{"compound": "BiAs2SbSe2Te4", "space_group": "Pm", "method": "HSE06+D3", "average distance from Bi to its 6 nearest neighbors [angstrom]": 3.045, "average distance from As to its 6 nearest neighbors [angstrom]": 2.897}
{"compound": "YLuBiSbO8", "space_group": "C2, No. 5", "method": "HSE", "average distance from Bi to its 6 nearest neighbors [angstrom]": 2.116, "average distance from Sb to its 6 nearest neighbors [angstrom]": 2.033}
{"compound": "BiAs5Sb2Se4Te8", "space_group": "Pm", "method": "HSE06+D3", "average distance from Bi to its 6 nearest neighbors [angstrom]": 3.101, "average distance from As to its 6 nearest neighbors [angstrom]": 2.902}
{"compound": "La6SbBi3As2", "space_group": "C2", "method": "GGA-PBEsol", "average distance from Bi to its 6 nearest neighbors [angstrom]": 3.243, "average distance from As to its 6 nearest neighbors [angstrom]": 3.121}
{"compound": "Ru2BiPb3", "space_group": "C2/m", "method": "r²SCAN", "average distance from Bi to its 6 nearest neighbors [angstrom]": 3.099, "average distance from Pb to its 6 nearest neighbors [angstrom]": 3.104}
{"compound": "In3BiSb2S6", "space_group": "Cm, No. 8", "method": "r2SCAN+rVV10", "average distance from Bi to its 6 nearest neighbors [angstrom]": 2.839, "average distance from Sb to its 6 nearest neighbors [angstrom]": 2.783}
{"compound": "Bi2Ge2O7", "space_group": "C2/m, No. 12", "method": "HSE", "average distance from Bi to its 6 nearest neighbors [angstrom]": 2.360}